Simulation summary

Ni occupying Al sites at the coincidence-lattice interface of RuAl(110) against Ti-terminated TiN(111), solute on an Al site 1.3 Å from the interface, one per 1.64 nm², 13:21 cell match, 11.3° rotation, TiN strain 1.7% and -1.2%
functional: r2SCAN meta-GGA
remark: not checked against measurements; an idealized interface, with no sites tried inside the TiN
solute segregation energy, referenced to a substitutional site in bulk RuAl (negative values favour segregation): -0.31 eV

substitutional W on Ru sites at the RuAl(110)/TaN(0001) interface (WC-type TaN, Ta-terminated), solute on an Ru site 3.4 Å from the interface, one per 1.51 nm², 6:10 cell match, 24.7° rotation, TaN strain 1.6% and -0.5%
functional: r2SCAN meta-GGA
remark: not checked against measurements; an idealized interface, with no sites tried inside the TaN
solute segregation energy, referenced to a substitutional site in bulk RuAl (negative values favour segregation): 0.12 eV

Mn substituting for Ru at the Σ7 (321)[-111] symmetric tilt grain boundary in CsCl-type RuAl, substituting for Ru 1.2 Å from the boundary plane, one solute atom per 1.00 nm²
functional: r2SCAN meta-GGA
remark: not checked against measurements
solute segregation energy, referenced to a substitutional site in bulk RuAl (negative values favour segregation): -0.08 eV